Simulation summary

Crystal & Space group & System & Method & Remark & Result \\
\hline
inverse Heusler Mn₂CoGa & - & (110)-oriented surface, film thickness 8.0 Å & N12 & doubtful & electron work function 4.35 eV \\
Co₄Zn & No. 87 & - & PBEsol & - & atomic volume 10.8 A^3/atom \\
SnS₂ (tin disulfide) & No. 137 & - & LDA & - & VRH shear modulus G 17.37 GPa; Hill Young's modulus EH 45.09 GPa; c11 111.9 GPa; c12 10.56 GPa; c13 24.88 GPa; c33 34.04 GPa \\
Ti₂Ta₂C₃ & No. 2 & - & r2SCAN+SOC & - & N(E) within ~0.4 eV of EF 0.324 states/eV per atom \\